Calculated properties

compound & case & method & remark & result \\
\hline
Cu_In point defect close to the interface of amorphous HfO$_2$ on amorphous In$_3$GaZn$_2$O$_8$ & 0.6 Å into the amorphous In3GaZn2O8 from interface 2, at a site bonded to 6 O & hybrid DFT (HSE06) & one site in one model; not converged with the cell's size & defect level (0/-1) above E$_V$ of a-In$_3$GaZn$_2$O$_8$ 1.14 eV; depth of the (0/-1) defect level below the conduction band edge of amorphous In$_3$GaZn$_2$O$_8$ 1.12 eV; defect level (0/-1) above E$_V$ of a-HfO$_2$ 1.13 eV; depth of the (0/-1) defect level below the conduction band edge of amorphous HfO$_2$ 4.42 eV \\
interstitial O near the a-Al$_2$O$_3$/a-In$_3$GaZn$_2$O$_8$ interface & 3.4 Å into the amorphous In3GaZn2O8 from interface 2, bonded to 1 In + 1 O + 1 Zn at charge 0, bonded to 1 In + 2 Zn at charge -2 & hybrid DFT (HSE06) & one site in one model; a metastable level; the glass itself may hold the carrier; the defect moves or rebonds away from this site; not converged with the cell's size; its depth differs with its charge; this method missed its lab check & defect level (-1/-2) above E$_V$ of a-In$_3$GaZn$_2$O$_8$ 0.78 eV; depth of the (-1/-2) defect level below the conduction band edge of amorphous In$_3$GaZn$_2$O$_8$ 1.48 eV; defect level (-1/-2) above E$_V$ of a-Al$_2$O$_3$ 1.27 eV; depth of the (-1/-2) defect level below the conduction band edge of amorphous Al$_2$O$_3$ 4.17 eV \\